Calculated properties

r2SCAN+rVV10 run on tetragonal Bi2O2Se (103) on cubic ZnS (110) finished: work per unit area to separate the interface into two free surfaces = 0.613 J/m², minimum distance across the interface d_min = 1.97 angstrom, interface dipole Δ = -0.701 eV
r2SCAN+rVV10 run on Ni (001)/ZrO2 (111) (baddeleyite type) interface (remark: this method failed a lab check: a work of adhesion's change between two substrates) finished: reversible work per unit area to separate the interface into two free surfaces = 1.65 J/m², metal–substrate work of adhesion W_a (not exceeding 2σ_metal) = 1.65 J/m², contact angle = 116 degrees [experiment: Ni on ZrO2: work of adhesion = 0.9 J/m² (liquid metal)]
r2SCAN+rVV10 run on hexagonal Re (0001) on rhombohedral Ba3As2O8 (0001), lattice match 2 (remark: this method failed a lab check: work of separation) finished: work per unit area to separate the interface into two free surfaces = 0.622 J/m²
r2SCAN+rVV10 run on rhombohedral BaGeF6 (01-12) on rhombohedral RhF3 (10-14) finished: work per unit area to separate the interface into two free surfaces = 1.25 J/m², minimum distance across the interface d_min = 2.03 angstrom, interface dipole Δ = -1.26 eV
r2SCAN+rVV10 run on body-centered cubic Na (110) on 413 MAX phase AlTi4N3 (0001), lattice match 2 finished: work per unit area to separate the interface into two free surfaces = 1.51 J/m², minimum distance across the interface d_min = 2.95 angstrom, work function difference (Na minus AlTi4N3) = -1.93 eV
r2SCAN+rVV10 run on Fm-3m LaSe(100) on Pnma YF3(010) (remark: this method failed a lab check: work of separation) finished: work per unit area to separate the interface into two free surfaces = 0.572 J/m²
r2SCAN+rVV10 run on cubic TiCoSb (110) on cubic InAs (110) finished: work per unit area to separate the interface into two free surfaces = 2.13 J/m², minimum distance across the interface d_min = 2.34 angstrom, interface dipole Δ = -0.110 eV
r2SCAN+rVV10 run on trigonal TiS2 (0001) on SiC (110) [F-43m] finished: work per unit area to separate the interface into two free surfaces = 0.824 J/m², minimum distance across the interface d_min = 1.84 angstrom, interface dipole Δ = 1.51 eV
r2SCAN+rVV10 run on P63mc CdSe(10-10) on F-43m InSb(110) finished: work per unit area to separate the interface into two free surfaces = 0.363 J/m², minimum distance across the interface d_min = 2.67 angstrom, interface dipole Δ = 0.383 eV
r2SCAN+rVV10 run on Li (110)/TaN-terminated ε-Fe2N-type Ta2N (−12−11) interface finished: reversible work per unit area to separate the interface into two free surfaces = 2.23 J/m², metal–substrate work of adhesion W_a (not exceeding 2σ_metal) = 1.10 J/m², contact angle = 0 degrees, vertical distance across the interface = 2.13 angstrom
r2SCAN+rVV10 run on rhombohedral SrZrN2 (10-14) on tetragonal LaCuOS (101) finished: work per unit area to separate the interface into two free surfaces = 0.964 J/m², minimum distance across the interface d_min = 2.43 angstrom
r2SCAN+rVV10 run on cubic Ba2MgWO6 (111) on monoclinic AlGa3N4 (010) [wurtzite (11-20)] finished: work per unit area to separate the interface into two free surfaces = 1.36 J/m², minimum distance across the interface d_min = 1.81 angstrom, interface dipole Δ = -2.78 eV
r2SCAN+rVV10 run on bct In (110) on TiO2 (112) [I41/amd] (remark: this method failed a lab check: work of separation) finished: work per unit area to separate the interface into two free surfaces = 0.627 J/m²
r2SCAN+rVV10 run on hexagonal CrSb (10-11) on body-centered cubic W (100) finished: work per unit area to separate the interface into two free surfaces = 3.76 J/m², minimum distance across the interface d_min = 2.47 angstrom, work function difference (CrSb minus W) = -0.998 eV
r2SCAN+rVV10 run on cubic Cs2PtCl6 (111) on cubic Cs2TeCl6 (111) finished: work per unit area to separate the interface into two free surfaces = 0.335 J/m², minimum distance across the interface d_min = 3.59 angstrom, interface dipole Δ = 0.0106 eV
r2SCAN+rVV10 run on cubic La2Hf2O7 (110) on cubic ScPdSb (110) finished: work per unit area to separate the interface into two free surfaces = 0.971 J/m², minimum distance across the interface d_min = 1.89 angstrom, interface dipole Δ = -1.15 eV
r2SCAN+rVV10 run on rhombohedral ZnGeO3 (0001) on rhombohedral Ge4As2Te7 (0001) finished: work per unit area to separate the interface into two free surfaces = 0.576 J/m², minimum distance across the interface d_min = 2.77 angstrom, interface dipole Δ = 0.863 eV
r2SCAN+rVV10 run on P63/mmc Mg(0001) on Fm-3m YP(100) finished: work per unit area to separate the interface into two free surfaces = 0.949 J/m², minimum distance across the interface d_min = 2.56 angstrom, work function difference (Mg minus YP) = -0.140 eV
r2SCAN+rVV10 run on P-3m1 Ag2BaS2(0001) on P2/c YTaO4(010) finished: work per unit area to separate the interface into two free surfaces = 0.493 J/m², minimum distance across the interface d_min = 2.41 angstrom, interface dipole Δ = 0.342 eV
r2SCAN+rVV10 run on hexagonal ZnO (11-20) on hexagonal GaN (11-20), lattice match 2 finished: work per unit area to separate the interface into two free surfaces = 3.53 J/m², minimum distance across the interface d_min = 1.93 angstrom, interface dipole Δ = -0.182 eV
r2SCAN+rVV10 run on hexagonal Nb3Se4 (10-10) on SiO2 (001) [I-42d] (remark: this method failed a lab check: work of separation) finished: work per unit area to separate the interface into two free surfaces = 1.44 J/m²
r2SCAN+rVV10 run on tetragonal Mo5Si3 (110) on cubic GaSb (110) (remark: this method failed a lab check: work of separation) finished: work per unit area to separate the interface into two free surfaces = 2.31 J/m²
r2SCAN+rVV10 run on hexagonal Zr (0001) on cubic C (110), lattice match 4 (remark: this method failed a lab check: work of separation) finished: work per unit area to separate the interface into two free surfaces = 5.64 J/m²
r2SCAN+rVV10 run on B1 CdO (100) on cubic SrTiO3 (110), lattice match 2 finished: work per unit area to separate the interface into two free surfaces = 1.06 J/m², minimum distance across the interface d_min = 1.85 angstrom, interface dipole Δ = -1.10 eV
r2SCAN+rVV10 run on cubic SrTe (100) on tetragonal SnO2 (110), lattice match 2 finished: work per unit area to separate the interface into two free surfaces = 0.857 J/m², minimum distance across the interface d_min = 2.44 angstrom, interface dipole Δ = -1.50 eV
r2SCAN+rVV10 run on cuprite Cu2O (110) on cubic BAs (110) finished: work per unit area to separate the interface into two free surfaces = 1.08 J/m², minimum distance across the interface d_min = 2.10 angstrom, interface dipole Δ = -0.394 eV
r2SCAN+rVV10 run on half-Heusler HoNiSb (110) on monoclinic As2Se3 (010) finished: work per unit area to separate the interface into two free surfaces = 1.22 J/m², minimum distance across the interface d_min = 2.36 angstrom, interface dipole Δ = -0.850 eV
r2SCAN+rVV10 run on cubic Co2MnSi (110) on tetragonal CoPt (001) finished: work per unit area to separate the interface into two free surfaces = 4.43 J/m², minimum distance across the interface d_min = 2.32 angstrom, work function difference (Co2MnSi minus CoPt) = 0.322 eV
r2SCAN+rVV10 run on W(110) on N-ended MoN(11−20) (δ-MoN structure) finished: reversible work per unit area to separate the interface into two free surfaces = 3.75 J/m², metal–substrate work of adhesion W_a (not exceeding 2σ_metal) = 3.75 J/m², contact angle = 92.3 degrees, vertical distance across the interface = 1.21 angstrom
r2SCAN+rVV10 run on hexagonal MoS2 (0001) on cubic CaS (100) finished: work per unit area to separate the interface into two free surfaces = 0.352 J/m², minimum distance across the interface d_min = 3.45 angstrom, interface dipole Δ = 0.194 eV
r2SCAN+rVV10 run on fcc Cu (100) on fcc Co (100), lattice match 2 finished: work per unit area to separate the interface into two free surfaces = 4.41 J/m², minimum distance across the interface d_min = 2.53 angstrom, work function difference (Cu minus Co) = 0.157 eV
r2SCAN+rVV10 run on D03-ordered Fe3Al (111) on rhombohedral Al2O3 (0001) (remark: this method failed a lab check: work of separation) finished: work per unit area to separate the interface into two free surfaces = 1.77 J/m²